First-principles data

## bond cleavage in Si₂H₆* to yield SiH₃SiH₂* and H* on Ir(211) with an acetylacetonate adlayer of 1.6 ligands nm⁻², 1.82 nm² cell, acac: acetylacetonate
harmonic transition-state theory on r2SCAN+rVV10//rev-vdW-DF2 results
remark: the same calculation in rev-vdW-DF2 missed its lab check on clean surfaces' barriers; it may split as it lands; the layer has a lower arrangement that the search missed; the search may have missed a lower arrangement of the layer; the saddle is mainly another motion than the bond's breaking; may be too fast, as any rise to the separated fragments isn't counted; a reactant or product has no intact minimum
200 °C forward rate constant, log10(k/s⁻¹): 12.3
300 °C forward rate constant, log10(k/s⁻¹): 12.3
400 °C forward rate constant, log10(k/s⁻¹): 12.3

## gaseous NiF3, name: nickel trifluoride
binary-encounter-Bethe (BEB) theory on Hartree-Fock orbitals with an ωB97M-V threshold results
remark: not checked against measurements; its ionization threshold is unsure
total electron-impact ionization cross section at 15 eV: 0.0405 Å²
total electron-impact ionization cross section at 20 eV: 0.487 Å²

## Ge in Fd3̄m, no. 227, periodically ordered alloy containing 1 As_Ge per 16 Ge lattice sites, neutral Ge15As cell of symmetry F-43m, in shear on (111) along [11-2], other stresses relaxed
r2SCAN results
remark: on a k-mesh that may miss the band edges
computed energy gap between the highest occupied and lowest unoccupied states at 17.5% shear strain (vanishing if the guest species supplies carriers): 0.00 eV
computed energy gap between the highest occupied and lowest unoccupied states at 21% shear strain (vanishing if the guest species supplies carriers): 0.00 eV
computed energy gap between the highest occupied and lowest unoccupied states at 24.5% shear strain (vanishing if the guest species supplies carriers): 0.00 eV
computed energy gap between the highest occupied and lowest unoccupied states at 28% shear strain (vanishing if the guest species supplies carriers): 0.00 eV
computed energy gap between the highest occupied and lowest unoccupied states at 31.5% shear strain (vanishing if the guest species supplies carriers): 0.00 eV
computed energy gap between the highest occupied and lowest unoccupied states at 33.2% shear strain (vanishing if the guest species supplies carriers): 0.00 eV

## interstitial hydrogen in amorphous indium germanium oxide (In:Ge = 5:1), charge -1, as a hydroxyl whose O is bonded to In at 2.23 Å, In at 2.27 Å, In at 2.47 Å, with the next O 2.11 Å from H
r2SCAN results
remark: a learned potential made the glass; this method's wavenumbers just missed their lab check
harmonic ν(O-H): 3600 cm-1
d(O–H): 0.972 Å
Bader net charge on hydrogen: 0.57 e

## the aqueous oxidation of the Si-Si bond of Si(OH)3-SiH2BH3⁻ (a cluster model of boron-doped silicon) by peracetic acid, 3 further explicit waters, etchant at 1 mol/L, multistep oxidation
ωB97M-V/SMD//B3LYP-D4 results
remark: this method missed its lab check
ΔE_elec of the reactant complex vs. separated reactants: -51.7 kJ mol⁻¹
electronic energy of transition state 1 (silicon–oxygen bond formation) referenced to the infinitely separated reactants: 11.5 kJ mol⁻¹
electronic energy of the first intermediate (adduct) relative to the separated reactants: 9.7 kJ mol⁻¹
electronic energy of the hydrogen-transfer transition state (TS2) referenced to the infinitely separated reactants: 8.9 kJ mol⁻¹
E_elec rel. to isolated reactants (2nd intermediate, adduct): -10.6 kJ mol⁻¹
electronic energy of the third transition state relative to the separated reactants (Si-O forms, Si-Si breaks, O-O breaks and 2 H transfers): 14.5 kJ/mol

## Cu in Fm-3m, free-standing 3.1 nm thick (111) film, 15 atomic layers, with 9 O atoms/nm² adsorbed in an ordered layer on the top face, 300 K, current along [1-21]
r2SCAN results
remark: not checked against measurements; magnetic here, unlike the bulk, perhaps spuriously; functionals differ widely on its moments
ballistic conductance per unit width: 37.3 G₀/nm
ballistic electrical conductance divided by cross-section area: 0.934 ×10¹⁵ S/m²
bulk-normalized ballistic conductance per area: 0.828
conductivity ratio σ/σ_bulk assuming equal, constant relaxation times: 0.661
relative contribution of the majority spin channel to the total ballistic conductance: 51 %
ballistic conductance relative to the clean film along the same crystal direction: 0.860

## elementary step Al(CH3)2(Cp)* -> Al(CH₃)₂* + (Cp)* on the Al/Ru-terminated RuAl(110) slab
RPBE//rev-vdW-DF2 results
remark: further bonds break past the saddle
transition-state energy relative to the gas-phase reactant: -0.63 eV

## hexagonal Ti₅Si₃ in P6₃/mcm, no. 193, Fe interstitial migration
PBEsol on r2SCAN geometries results
remark: not checked against measurements
diffusion barrier along [001]: 0.34 eV
3D migration barrier: 2.14 eV
solution energy at the highest saddle point, relative to bulk Fe: 1.15 eV

## cubic diamond (C), pair made of B on a lattice site and B on a lattice site, charge -1, spin 1/2, about D3d symmetry, nucleus: C with 4 C at 1.53 to 1.55 Å, 2.54 Å from the atom with the most spin, mean of 12 alike
r2SCAN on HSE06 geometries results
remark: in a test radical the isotropic part was over 25% off the all-electron value
isotropic ¹³C hyperfine coupling constant: 0.04 MHz
¹³C anisotropic hyperfine parameter b (A∥ = a + 2b): 0.58 MHz

## Al(CH₃)₂Cl adsorbed on Ti-precovered (17.9 nm⁻²) Al-terminated Al₃Ti(110), 1.4 nm² cell
RPBE//rev-vdW-DF2 results
remark: the same calculation in rev-vdW-DF2 missed its lab check on clean surfaces; the program warned about an electronic state; an adsorbate has partly split; an adsorbed state may be short-lived; it may split as it lands
ΔE_ads (negative for stable adsorption): -2.57 eV

## tetragonal Pt₂Si in I4/mmm, no. 139, freestanding 0.4 nm thick membrane with (001) surface orientation, made, 3 atomic layers, both faces Si-terminated
PBEsol on rescaled r2SCAN geometries results
remark: this method missed its lab check on elements' work functions
Φ: 5.11 eV

## free-standing (001) slab of tetragonal (P42/nmc) Hf₀.₅Zr₀.₅O₂ with 6 cation layers, indexed on a 3.6 × 3.6 × 5.2 Å cell, Hf and Zr in alternate planes, with 1 NH3 taken up on each face per 26 Å² cell
LDA on r2SCAN+rVV10 geometries results
remark: not checked against measurements; the film left that phase as it relaxed, and what it became depends on the search; the bare film is only metastable
reaction energy per NH₃ taken up by the bare film (negative if exothermic): -1.911 eV